Task: estimate the HSE06 result for Rb$_{2}$TiF$_{6}$ [Fm$\bar{3}$m, cubic].
Answer: formation energy -3.40 eV/atom

Task: estimate the r²SCAN result for PaIrSe4 [P2/m].
Answer: density 7.92 g cm⁻³, energy relative to competing phases -15 meV atom⁻¹ and cohesive energy (E$_{coh}$) 4.98 eV/atom

Q: What does r²SCAN give for LiCaAlF6 [P312]?
A: The density is 3.01 g cm⁻³, the energy relative to competing phases is -18 meV atom⁻¹ and the cohesive energy (E$_{coh}$) is 5.26 eV/atom.
In experiments on LiCaAlF6 (trigonal, P-31c), the density is 2.99 g/cm³ (300 K).

Q: What does r2SCAN+rVV10 give for MnSb$_{2}$F$_{12}$ [P$\bar{1}$, triclinic]?
A: The site magnetic moment (max.) is 4.24 μ_B, the magnetic polarization J is 0.00 T and the E(lowest non-FM order) − E(FM) is -3 meV per magnetic atom.

Task: estimate the r²SCAN result for Ra$_{2}$BaTeO$_{6}$ [Pc, monoclinic].
Answer: magnetic moment 0.00 μB per atom

Q: What does r²SCAN give for La$_{2}$Rh$_{3}$IrSi$_{4}$ [Ibam, orthorhombic]?
A: The magnetic moment is 0.00 μB per atom.

Task: estimate the r²SCAN result for NaMn$_{2}$Ge$_{2}$ [I4/mmm, tetragonal].
Answer: site magnetic moment (max.) 3.75 μ_B, magnetic polarization J 0.00 T, spin polarization ratio at the Fermi energy (absolute value) 0.0 % and E(lowest non-FM order) − E(FM) -165 meV per magnetic atom

Task: estimate the r²SCAN result for Hg$_{3}$V$_{2}$O$_{8}$ [R$\bar{3}$m, rhombohedral].
Answer: density 7.47 g cm⁻³, energy relative to competing phases 60 meV atom⁻¹ and cohesive energy (E$_{coh}$) 4.07 eV/atom

Q: What does r2SCAN+rVV10 give for RbNaNi2F6 [R32]?
A: The site magnetic moment (max.) is 1.68 μ_B, the magnetic polarization J is 0.00 T and the E(lowest non-FM order) − E(FM) is -98 meV per magnetic atom.

Q: What does HSE06 give for T′-phase Pr$_{2}$CuO$_{4}$ (remark: 4f levels left out)?
A: The calculated VBM–CBM gap is 2.25 eV.

Q: What does r2SCAN+rVV10 give for PtAl$_{2}$I$_{2}$ [P$\bar{3}$m1, trigonal]?
A: The formation energy is -0.57 eV/atom.

Q: What does r2SCAN+D4 give for IrBr$_{3}$ [R$\bar{3}$, rhombohedral]?
A: The magnetic moment is 0.00 μB per atom.

Task: estimate the PBE result for LuF$_{3}$ [R$\bar{3}$, rhombohedral].
Answer: formation energy -3.88 eV/atom
Experiment gives LuF3 (orthorhombic, Pnma) a formation enthalpy of -4.353 eV/atom (298 K).

Task: estimate the r²SCAN result for Sr$_{2}$Fe$_{3}$NiAs$_{4}$ [P$\bar{1}$, triclinic].
Answer: site magnetic moment (max.) 2.84 μ_B, magnetic polarization J 0.00 T, spin polarization ratio at the Fermi energy (absolute value) 0.0 % and E(lowest non-FM order) − E(FM) -163 meV per magnetic atom

Task: estimate the r²SCAN result for Li2LaTa2O7 [I4/mmm].
Answer: formation energy -3.04 eV/atom

Task: estimate the r²SCAN result for ScTaBe$_{2}$B$_{2}$ [P6$_{3}$/mmc, hexagonal].
Answer: volume 10.7 Å³/atom

Q: What does PBE give for Rh$_{2}$Te [I4/mmm, tetragonal]?
A: The modulus of rigidity is 49 GPa and the modulus of elasticity is 134 GPa.

Task: estimate the HSE06 result for SrZnSi$_{2}$N$_{4}$ [P$\bar{6}$2c, hexagonal].
Answer: calculated minimum direct band gap 3.29 eV

Task: estimate the PBE result for LiMg$_{4}$B$_{3}$N$_{6}$ [Im$\bar{3}$m, cubic].
Answer: volume 10.6 Å³/atom

Task: estimate the r2SCANh result for Li$_{2}$YScO$_{4}$ [I$\bar{4}$m2, tetragonal].
Answer: magnetic moment 0.00 μB per atom

Q: What does PBE give for Rb4ZnO3 [C2/c]?
A: The energy relative to competing phases is -34 meV atom⁻¹.

Task: estimate the r²SCAN result for ordered Mg$_{0.5}$Cd$_{0.5}$P$_{4}$ [P$\bar{1}$, triclinic].
Answer: density 3.16 g cm⁻³, energy relative to competing phases 1 meV atom⁻¹ and cohesive energy (E$_{coh}$) 3.26 eV/atom

Q: What does HSE06 give for Ca$_{2}$B$_{2}$O$_{5}$ [P$\bar{1}$, triclinic]?
A: The calculated VBM–CBM gap is 6.34 eV.

Task: estimate the r²SCAN result for Ru$_{9}$Zn$_{7}$Sb$_{8}$ [Fm$\bar{3}$m, cubic].
Answer: magnetic moment 0.00 μB per atom

Q: What does r²SCAN give for CaMnGe [Amm2, orthorhombic]?
A: The formation energy is -0.52 eV/atom.

Q: What does r2SCAN+rVV10 give for ThCr2Si2-type BaNi$_{2}$As$_{2}$?
A: The formation energy is -0.76 eV/atom.

Task: estimate the r2SCAN+rVV10 result for Ba$_{2}$RhIrN$_{2}$ [C2/m, monoclinic].
Answer: magnetic moment 0.00 μB per atom

Q: What does r²SCAN give for CeRuTe [F$\bar{4}$3m, cubic]?
A: The volume is 23.6 Å³/atom.

Task: estimate the r2SCAN+rVV10 result for HgReCl$_{6}$ [P312, trigonal].
Answer: site magnetic moment (max.) 1.75 μ_B, magnetic polarization J 0.00 T and E(lowest non-FM order) − E(FM) -43 meV per magnetic atom

Q: What does PBEsol give for BaMnFeAs$_{2}$ [I$\bar{4}$m2, tetragonal]?
A: The volume is 19.8 Å³/atom.

Q: What does r²SCAN give for CrAsO3 [Pnma]?
A: The volume is 10.5 Å³/atom.

Q: What does r2SCAN+rVV10 give for Zr$_{5}$S$_{9}$F$_{2}$ [Cm, monoclinic]?
A: The formation energy is -2.10 eV/atom.